Calculated properties

uncovered Mo(110) vs. NH₂/NH-terminated amorphous Si₃N₄ (4.3 and 4.3 per nm² respectively), initial uptake of MoCl5 after the inhibitor 1,2,4-triazole (100 Pa; a layer with a one-molecule gap in each cell wherever it stays), precursor supplied at 10 Pa by transition-state theory on optB88-vdW//r²SCAN+rVV10 (no better than guessing on published processes) (remark: r2SCAN+rVV10 missed its lab check on sticking probabilities; first steps on ideal surfaces, not a film's selectivity; one patch of a glass that a learned potential made; the slab has a lower form; this approach missed its lab check on selectivity; uptake on Mo(110) may be too high; uptake on Si3N4 may be too high) → lg of the substrate-to-substrate uptake rate ratio, Mo(110) divided by Si₃N₄, T = 250 °C 0.0, lg of the substrate-to-substrate uptake rate ratio, Mo(110) divided by Si₃N₄, T = 400 °C 3.8, lg of the substrate-to-substrate uptake rate ratio, Mo(110) divided by Si₃N₄, T = 550 °C 4.0